Simulation summary

amorphous 2:3:1 indium-gallium-zinc oxide, O atom (neighbours Ga at 1.87 Å (which has 6 O), In at 2.08 Å (6 O), In at 2.12 Å (5 O); 3.84 Å from the defect) at an O vacancy (charge +2; the missing O was bonded to 2 In and 2 Zn; nearest metals In at 1.8 Å, Zn at 2.0 Å, Zn at 2.3 Å, In at 3.0 Å and Ga at 3.3 Å); r²SCAN with half a core hole (remark: such values missed their lab check; a learned potential made the glass); O K-edge absorption onset shift relative to the same atom without the defect -0.07 eV; O K-edge absorption centroid shift relative to the same atom without the defect 0.14 eV
amorphous In-Zn oxide (In:Zn = 5:1), O atom (neighbours Zn at 1.88 Å (which has 4 O), In at 2.02 Å (5 O), In at 2.08 Å (6 O); 3.49 Å from the defect) at an O vacancy (charge +2; the missing O was bonded to 4 In; nearest metals In at 2.3 Å, In at 2.7 Å, In at 2.7 Å, In at 2.9 Å and In at 3.5 Å); LAK with a full core hole on r²SCAN geometries (remark: such values missed their lab check; a learned potential made the glass; includes a lasting rearrangement of the glass); O K-edge absorption onset shift relative to the same atom without the defect -0.16 eV; O K-edge absorption centroid shift relative to the same atom without the defect 0.04 eV
amorphous 1:4:1 indium-gallium-zinc oxide, O atom (of a hydroxyl; neighbours Ga at 1.84 Å (which has 4 O), Zn at 2.05 Å (4 O); H at 0.981 Å; 0.98 Å from the defect) at interstitial H (charge +1; as a hydroxyl; nearest metals Ga at 2.4 Å, Zn at 2.5 Å, Ga at 3.1 Å, Ga at 3.2 Å and Ga at 3.3 Å); LAK with a full core hole on r²SCAN geometries (remark: such values missed their lab check; a learned potential made the glass; includes a lasting rearrangement of the glass); O K-edge absorption onset shift relative to the same atom without the defect 2.38 eV; O K-edge absorption centroid shift relative to the same atom without the defect 0.98 eV
InGaZnO4 quenched into the amorphous state at 270 K ps⁻¹, O atom (neighbours Zn at 1.94 Å (which has 4 O), Zn at 2.05 Å (4 O), In at 2.07 Å (5 O), Zn at 2.13 Å (4 O); 1.94 Å from the defect) at an O vacancy (charge +2; the missing O was bonded to 1 In, 1 Ga and 1 Zn; nearest metals Zn at 1.9 Å, In at 2.2 Å, Zn at 2.5 Å, Ga at 3.1 Å and Zn at 3.4 Å); r²SCAN with half a core hole (remark: such values missed their lab check; a learned potential made the glass; includes a lasting rearrangement of the glass); O K-edge absorption onset shift relative to the same atom without the defect 0.48 eV; O K-edge absorption centroid shift relative to the same atom without the defect 0.67 eV
amorphous Ga-Zn-O with Ga:Zn = 1:5, O atom (neighbours Ga at 1.85 Å (which has 4 O), Zn at 1.91 Å (4 O), Zn at 1.98 Å (3 O); 2.44 Å from the defect) at an O vacancy (charge 0; the missing O was bonded to 1 Ga and 3 Zn; nearest metals Zn at 1.3 Å, Zn at 1.6 Å, Zn at 1.8 Å, Ga at 2.3 Å and Zn at 3.3 Å); r²SCAN with half a core hole (remark: such values missed their lab check; a learned potential made the glass); O K-edge absorption onset shift relative to the same atom without the defect -0.51 eV; O K-edge absorption centroid shift relative to the same atom without the defect -0.01 eV
amorphous In-Zn-O with In:Zn = 1:5, O atom (of a hydroxyl; neighbours Zn at 1.93 Å (which has 4 O), Zn at 1.97 Å (4 O); H at 0.982 Å; 0.98 Å from the defect) at interstitial H (charge +1; as a hydroxyl; nearest metals Zn at 2.4 Å, Zn at 2.6 Å, Zn at 2.6 Å, Zn at 2.8 Å and Zn at 2.9 Å); r²SCAN with half a core hole (remark: such values missed their lab check; a learned potential made the glass; includes a lasting rearrangement of the glass); O K-edge absorption onset shift relative to the same atom without the defect 1.53 eV; O K-edge absorption centroid shift relative to the same atom without the defect 1.42 eV
amorphous In-Ga-O with In:Ga = 2:1, O atom (of a hydroxyl; neighbours In at 2.11 Å (which has 5 O), In at 2.25 Å (5 O), In at 2.31 Å (6 O); H at 0.989 Å; 0.99 Å from the defect) at interstitial H (charge +1; as a hydroxyl; nearest metals In at 2.5 Å, In at 2.6 Å, Ga at 2.6 Å, In at 2.6 Å and In at 2.7 Å); r²SCAN with a full core hole (remark: such values missed their lab check; a learned potential made the glass); O K-edge absorption onset shift relative to the same atom without the defect 2.19 eV; O K-edge absorption centroid shift relative to the same atom without the defect 0.78 eV
amorphous In-Ga-O with In:Ga = 1:2, O atom (neighbours Ga at 1.85 Å (which has 4 O), Ga at 1.98 Å (5 O), In at 2.13 Å (5 O); 3.13 Å from the defect) at an O vacancy (charge 0; the missing O was bonded to 4 In; nearest metals In at 1.9 Å, In at 2.1 Å, In at 2.2 Å, Ga at 3.3 Å and In at 3.6 Å); r²SCAN with half a core hole (remark: such values missed their lab check; a learned potential made the glass); O K-edge absorption onset shift relative to the same atom without the defect -0.41 eV; O K-edge absorption centroid shift relative to the same atom without the defect 0.12 eV
amorphous In-Ga-Zn oxide (In:Ga:Zn = 3:2:1), O atom (of a hydroxyl; neighbours In at 2.12 Å (which has 6 O), In at 2.26 Å (6 O); H at 0.976 Å; 0.98 Å from the defect) at interstitial H (charge +1; as a hydroxyl; nearest metals Ga at 2.5 Å, In at 2.6 Å, In at 2.7 Å, In at 2.8 Å and In at 2.8 Å); LAK with a full core hole on r²SCAN geometries (remark: such values missed their lab check; a learned potential made the glass); O K-edge absorption onset shift relative to the same atom without the defect 1.00 eV; O K-edge absorption centroid shift relative to the same atom without the defect 0.85 eV
amorphous 2:1:3 indium-gallium-zinc oxide, O atom (neighbours Ga at 1.85 Å (which has 4 O), Zn at 2.06 Å (3 O), In at 2.12 Å (5 O), Zn at 2.16 Å (4 O); 2.47 Å from the defect) at an O vacancy (charge 0; the missing O was bonded to 1 Ga and 2 Zn; nearest metals Ga at 1.4 Å, Zn at 1.5 Å, Zn at 2.1 Å, Zn at 3.1 Å and In at 3.5 Å); LAK with a full core hole on r²SCAN geometries (remark: such values missed their lab check; a learned potential made the glass); O K-edge absorption onset shift relative to the same atom without the defect 0.12 eV; O K-edge absorption centroid shift relative to the same atom without the defect -0.06 eV
amorphous Ga-Zn-O with Ga:Zn = 5:1, O atom (neighbours Ga at 1.82 Å (which has 4 O), Ga at 1.86 Å (3 O), Zn at 1.95 Å (3 O); 2.93 Å from the defect) at an O vacancy (charge 0; the missing O was bonded to 3 Ga; nearest metals Ga at 1.4 Å, Ga at 1.6 Å, Ga at 2.6 Å, Ga at 3.3 Å and Ga at 3.3 Å); r²SCAN with a full core hole (remark: such values missed their lab check; a learned potential made the glass; includes a lasting rearrangement of the glass); O K-edge absorption onset shift relative to the same atom without the defect -0.22 eV; O K-edge absorption centroid shift relative to the same atom without the defect 0.23 eV